{"compound": "GaNb4Se8", "space_group": "R3m", "method": "r2SCAN meta-GGA", "density [g/cm³]": 6.15, "energy above competing phases [meV/atom]": 0, "cohesive energy [eV/atom]": 4.72}
{"compound": "Ag1 Ga3 Mg6", "space_group": "P2₁/m, #11", "method": "r2SCAN meta-GGA", "volume [Å³/atom]": 19.0}
{"compound": "Ca3 Ni13 Sr1", "space_group": "R3m, #160", "method": "r2SCAN meta-GGA", "shear modulus [GPa]": 47, "Young's modulus [GPa]": 124}
{"compound": "(10-13) Na1 Ta1 Te2 surface", "space_group": "P6₃/mmc, #194", "method": "r2SCAN meta-GGA", "work function [eV]": 3.67}